Computed values

Ca2Au10AlGa (P-4m2) was studied in DFT-LDA (remark: doubtful: it includes the strain energy of another functional's geometry), where its energy of mixing from CaAu5Ga and CaAu5Al in the I-4m2 structure equals -0.949 meV/atom.